formula; system; theory; remark; result
clean (001) face of TiSi₂ in the C54 structure; "N atom (in C4H10N; bonded to 2 C, and to Si and Ti of the surface) of reacted Ta(NtBu)(NEt2)3 (split into C12H29N3Ta (on Si and Ti) and C4H10N (on Si and Ti)), coverage = 0.64/nm2"; r²SCAN+rVV10; "the thin slab distorts; the surface is metastable, as it has a lower form; other products may be lower"; "bond length N-C 1.48 Å; bond length N-Si (to the surface) 1.87 Å; bond length N-Ti (to the surface) 2.35 Å; height above the adsorbate-free surface's top heavy atom 1.6 Å"
gas-phase dissociative electron attachment e⁻ + α-terpinene → C10H15 (SMILES C[C](C)C1=CC=C(C)CC1) + H⁻; parent molecule: 1-isopropyl-4-methyl-1,3-cyclohexadiene; r²SCAN-D4//ωB97X-D3(BJ); not checked against measurements; thermochemical threshold energy at 0 K 2.26 eV